compound, symmetry, method, volume [Å³/atom]
BiSb, P2/c, AM05, 33.5